1. Ba2SrCa3As6 in R32: SCAN average volume per atom 30.5 Å³ per atom
2. K$_3$YI$_6$ (potassium yttrium iodide) in R$\bar{3}$: HSE06 average volume per atom 48.8 Å³ per atom
3. ScTeSe in Cm: SG4 average volume per atom 23.0 Å³ per atom
4. intermetallic KSrBi in P4/nmm: PBEsol average volume per atom 44.6 Å³ per atom